Simulation summary

| Formula | Case | Method | Remark | Result |
|---|---|---|---|---|
| α-cristobalite SiO2(101) with 4.9 single Si-OH groups per nm² | reaction O-Hf(NEtMe)3* + Me2NNH2 → O-Hf(NEtMe)2(NHNMe2)* + HNEtMe (co-reactant's ligand exchange; following O-H* + Hf(NEtMe)4 → O-Hf(NEtMe)3* + HNEtMe; the grafted Hf is bonded to one O and one OH of the surface), 1.63 nm² supercell | rev-vdW-DF2//r2SCAN+rVV10 | not checked against measurements | adsorption energy before reaction (negative if bound) -1.00 eV; reaction energy (from the separated reactants to the separated products) -0.10 eV; reaction energy (from the separated reactants to the separated products, at the best site found) -0.39 eV; reaction energy (from the separated reactants to the adsorbed products, before desorption) -0.17 eV; desorption energy of the gaseous product 0.07 eV |
| hydrogen-terminated Si(001)-2×1 surface | reaction SnH4(g) + H* → SnH3* + H2(g) (exchange with a surface group; the molecule's Sn atom gives one of its own H atoms to the leaving group, and takes the surface's) at a surface Si atom, 2.36 nm² supercell | r2SCAN+rVV10 | not checked against measurements | adsorption energy before reaction (negative if bound) -0.22 eV; reaction energy (from the separated reactants to the separated products) -0.48 eV; reaction energy (from the separated reactants to the adsorbed products, before desorption) -0.50 eV; desorption energy of the gaseous product 0.02 eV |